compound, symmetry, theory, result
trigonal sodium lithium osmium chloride (NaLiOsCl6), P-31c, r2SCAN meta-GGA, mean atoms-in-molecules (AIM) charge on Na 0.89 e; mean atoms-in-molecules (AIM) charge on Li 0.91 e; mean atoms-in-molecules (AIM) charge on Os 1.55 e; mean atoms-in-molecules (AIM) charge on Cl -0.56 e
monoclinic Zr7In3 intermetallic, C2/m, r2SCAN meta-GGA, mean atoms-in-molecules (AIM) charge on Zr 0.55 e; mean atoms-in-molecules (AIM) charge on In -1.28 e
rhombohedral lithium iron hydride (Li4FeH6), R-3c, r2SCAN meta-GGA, mean atoms-in-molecules (AIM) charge on Li 0.88 e; mean atoms-in-molecules (AIM) charge on Fe 0.25 e; mean atoms-in-molecules (AIM) charge on H -0.63 e
monoclinic C4H4BrN2NaO3, C2/c, r2SCAN+rVV10, mean atoms-in-molecules (AIM) charge on Na 0.89 e; mean atoms-in-molecules (AIM) charge on C 1.25 e; mean atoms-in-molecules (AIM) charge on O -1.25 e; mean atoms-in-molecules (AIM) charge on N -1.33 e; mean atoms-in-molecules (AIM) charge on H 0.32 e; mean atoms-in-molecules (AIM) charge on Br -0.77 e
Hf3Zr6N, Cmc21, r2SCAN meta-GGA, mean atoms-in-molecules (AIM) charge on Hf -0.22 e; mean atoms-in-molecules (AIM) charge on Zr 0.44 e; mean atoms-in-molecules (AIM) charge on N -1.97 e
rhombohedral Cu3Zn2 intermetallic, R-3m, r2SCAN meta-GGA, mean atoms-in-molecules (AIM) charge on Cu -0.07 e; mean atoms-in-molecules (AIM) charge on Zn 0.11 e
C8H12N2O6, P21, r2SCAN+rVV10, mean atoms-in-molecules (AIM) charge on C 0.84 e; mean atoms-in-molecules (AIM) charge on H 0.29 e; mean atoms-in-molecules (AIM) charge on O -1.24 e; mean atoms-in-molecules (AIM) charge on N -1.35 e
ZnO, P3m1, r2SCAN meta-GGA, mean atoms-in-molecules (AIM) charge on Zn 1.28 e; mean atoms-in-molecules (AIM) charge on O -1.28 e